## In3SnGe2Sb3 in R3
revTPSS results
remark: doubtful: it includes the strain energy of another functional's geometry
energy relative to the composition-weighted average of InSnSb and InGeSb in their P3m1 forms: 6.874 meV atom⁻¹